When a (110) slab of Fe$_{4}$CoAl (thickness ≈ 8 Å, Ga substituted for the outermost Al) is calculated with HSE06, the magnetization M is 2.15 μB/atom.

When the (010) surface of MnCo2 (Cmcm) (19.0 Å film) is calculated with mBEEF (remark: doubtful), the magnetization M is 2.22 μB/atom.